| crystal | symmetry | functional | remark | static dielectric constant |
|---|---|---|---|---|
| TaIrSi | F4̄3m, #216 | LDA | doubtful | 25.3 |